DFT results

Crystal; Symmetry; System; Method; Remark; Result
scandium copper oxide (ScCu₂O₄); I4₁/a, #88; -; r2SCAN; -; formation energy per atom -1.84 eV per atom
W2Si3C5; Imm2; +3% uniaxial strain along [010]; r2SCAN; doubtful: the cells may differ in a second way, such as a distortion that only some of them made, so their differences needn't come from the stated change; "DOS within ~0.2 eV of EF 0.417 states/eV per atom; energy relative to the unstrained structure 11.20 meV atom⁻¹; σ (uniaxial, tension positive) -1.068 GPa"
Pt₃AgAu intermetallic; Cm, #8; R3m ordered phase; PET-MAD-S 1.6 (machine-learned potential); -; relative energy E_rel (reference: Cm ordering) 9.032 meV atom⁻¹
K2ZrTaS6; Fm-3m; -; MACE-MPA-0 (machine-learned potential); -; K0 57 GPa
CsNa2SbSe4; I-42m; +1.6% uniaxial strain along [100]; PBEsol+D3(BJ); -; orientationally averaged effective hole mass (harmonic average) 3.200 mₑ
zirconium niobium oxide (ZrNbO₄); Pmmm, #47; -; r²SCAN+rVV10; doubtful: it includes the strain energy of another functional's geometry; formation energy per atom -3.26 eV per atom
Co₃FePdNi₃ intermetallic; P4mm, #99; -; HSE06; -; formation energy per atom -0.14 eV per atom
Ba₂CoO₂S₂Zn; P3m1, #156; biaxially strained by +1.2% in the (0001) plane; r2SCAN; -; "a-axis length 4.100 Å; unit cell dimension c 11.76 Å; crystallographic density Dx 4.800 g/cc; average nearest-neighbor distance 2.181 Å; shortest center-to-vertex distance in the O coordination polyhedron 1.841 Å; distance from O to its farthest first-shell neighbor 1.882 Å"
silver aluminum bismuth oxide (Ag₂AlBiO₄); P2/m, #10; -; PBEsol; -; conduction-band effective mass 0.62 mₑ
Zr2HfS2Se4; P3m1; -; HSE06+BSE; -; median ħω of optical transitions 3.059 eV
MnFe5PtNi; Amm2; -; MACE-MPA-0 (machine-learned potential); -; atomic volume 12.6 A^3/atom
RbPbGeO3F; P-6m2; -; GW (G₀W₀@r²SCAN); -; calculated bandgap 5.02 eV
ordered Sn₀.₂Si₀.₈; Imm2, #44; -; r2SCAN; -; "isotropic shear modulus μ (Hill approximation) 56.52 GPa; E_VRH 137.7 GPa; Poisson's ratio (Voigt–Reuss–Hill average) 0.218; Vickers hardness (empirical model) 8.534 GPa; polycrystalline P-wave velocity 6.806 km/s"
Bi₂Sb₂Se₃; R3̄m, #166; -; PET-OMAD-S+D3(BJ) (machine-learned potential); without LO-TO splitting; highest optical phonon frequency at Γ 186 cm-1
RuO4; C2/c; +1% biaxial strain in the (001) plane; r²SCAN+D3(BJ); -; calculated bandgap 2.59 eV
Ti₄AuZn₃ intermetallic; P4/mmm, #123; -; r²SCAN+SOC; -; formation energy per atom -0.27 eV per atom